DFT results

rhombohedral LaAlO3 [R-3c], B on La's site, with the pure elements as reservoirs; rev-vdW-DF2 with HSE06 band edges (remark: a lower state may be missing; not checked against measurements); defect formation energy E^f for a mid-gap Fermi level: 6.03 eV; stable charge state q at midgap EF: 0.00 e
MgO (magnesium monoxide) [Fm-3m], vanadium-on-magnesium substitution, net magnetization 0 μB (q = +3), 1 μB (q = +2); HSE06; (+3/+2) defect level above the top of the valence band: 0.44 eV; (+3/+2) defect level below the bottom of the conduction band: 6.10 eV